Within TASK on r2SCAN geometries, β-phase Ga2O3 (C2/m) at a doping level of 1.6×10²¹ cm⁻³ (P substituting for 4.17% of the Ga atoms) (neutral impurity under periodic boundary conditions, site surrounded by 4 O, site-symmetry group m (Cs), cell held at the undoped r2SCAN lattice, without spin-orbit coupling) (remark: not checked against measurements; another form is close in energy, and other methods may prefer it) is found to have a theoretical gap between occupied and unoccupied bands of the doped supercell at the sampled k-points of 1.520 eV.
Within HSE06 on r2SCAN geometries, ZnSe (space group F-43m) doped with Ga to 1.4×10²¹ cm⁻³ (6.25% substitution of Zn) (neutral dopants on a regular lattice, r2SCAN cell of the dopant-free crystal, SOC off) (remark: not checked against measurements; a negative gap means that bands overlap; its carriers are neither clearly free nor bound) is found to have a theoretical gap between occupied and unoccupied bands of the doped supercell at the sampled k-points of -0.221 eV.
monoclinic Ga2O3 (β phase, C2/m) with a substitutional Pb density of 6.3×10²⁰/cm³ (1.67% of the Ga lattice sites) (neutral impurity under periodic boundary conditions, site surrounded by 6 O, site-symmetry group m (Cs), cell held at the undoped r2SCAN lattice, without spin-orbit coupling) was studied in TASK on r2SCAN geometries (remark: not checked against measurements; another form is close in energy, and other methods may prefer it), where its theoretical gap between occupied and unoccupied bands of the doped supercell at the sampled k-points equals 0.619 eV.
hexagonal AlN (P63mc) in which Si substitutes for 1.39% of the Al (dopant concentration 6.7×10²⁰ cm⁻³) (periodic charge-neutral dopants, lattice of the undoped crystal from r2SCAN, site point group m, no spin-orbit coupling) was studied in LAK on r2SCAN geometries (remark: not checked against measurements; another form is close in energy, and other methods may prefer it; other states lie between the host-like edges), where its theoretical gap between occupied and unoccupied bands of the doped supercell at the sampled k-points equals 1.063 eV.